Within DFT-PBEsol, Au2Co4MgMnN2 in I4/mmm, tetragonal is found to have a bulk modulus of 199 GPa.
Within SevenNet-0 (machine-learned potential), RuTa3W2 in P4/mmm, tetragonal is found to have a bulk modulus of 249 GPa.
Within PET-OMAD-S (machine-learned potential), CLaMo2Si2 in P4/mmm, tetragonal is found to have a bulk modulus of 159 GPa.
CaTa2O6 in P-31m was studied in DFT-r2SCAN, where its bulk modulus equals 116 GPa.
Within DFT-HSE06, Al3AuSi2Zr3 in P-62m, hexagonal is found to have a bulk modulus of 138 GPa.
GaGeNaS2Se2 in C2, monoclinic was studied in DFT-PBEsol, where its bulk modulus equals 24 GPa.
AlInTe2 in Cc, monoclinic was studied in PET-OMAD-S (machine-learned potential), where its bulk modulus equals 21 GPa.
Ag2Br2KLi2N in R-3m, rhombohedral was studied in PET-OMat-S (machine-learned potential), where its bulk modulus equals 32 GPa.
Cu2TiAs2 in P-3m1 was studied in DFT-HSE06, where its bulk modulus equals 115 GPa.
Within HISS, Br2ClLa in Cmcm, orthorhombic is found to have a bulk modulus of 11 GPa.
HfInIrMg in F-43m, cubic was studied in SevenNet-0 (machine-learned potential), where its bulk modulus equals 129 GPa.
Within MACE-MPA-0 (machine-learned potential), Ta10NiPt in C2/m is found to have a bulk modulus of 209 GPa.
MoN8W3 in P-6m2, hexagonal was studied in DFT-PBEsol, where its bulk modulus equals 372 GPa.
Within DFT-PBEsol, Ag3CuRh in Cm, monoclinic is found to have a bulk modulus of 151 GPa.
CuFeZn6 in P4/mmm, tetragonal was studied in DFT-PBEsol (remark: not the ground state), where its bulk modulus equals 123 GPa.
Within DFT-PBEsol, Ta3Co3Rh2 in Amm2 is found to have a bulk modulus of 257 GPa.
Al3Ti4 in P6/mmm, hexagonal was studied in DFT-HSE06, where its bulk modulus equals 125 GPa.
IrNiSi4 in R-3m, rhombohedral was studied in DFT-HSE06, where its bulk modulus equals 183 GPa.
MgS6Ta2 in C2/m, monoclinic was studied in DFT-r2SCAN, where its bulk modulus equals 26 GPa.
Within PET-OMAD-S (machine-learned potential), K3RbSe2 in P-4m2, tetragonal is found to have a bulk modulus of 17 GPa.
F6HgZr in R-3, rhombohedral was studied in DFT-PBEsol (remark: doubtful: the cell is unstable against strain in DFT), where its bulk modulus equals 5 GPa.
Within MACE-MPA-0 (machine-learned potential), Ca3LaAl8 in P3m1 is found to have a bulk modulus of 61 GPa.
Within SevenNet-l3i5 (machine-learned potential), HfHgPd in P4/nmm, tetragonal is found to have a bulk modulus of 77 GPa.
Within PET-MAD-S 1.6 (machine-learned potential), CuLaScSi2 in I-4m2, tetragonal is found to have a bulk modulus of 78 GPa.